Calculated properties

Crystal	Symmetry	Case	Theory	Remark	Highest phonon wavenumber at q = 0 (without LO–TO splitting) [cm⁻¹]
triclinic Cu2HgBrCl2I	P1, triclinic	-0.8% (001) biaxial strain	GGA-PBEsol	without LO-TO splitting	245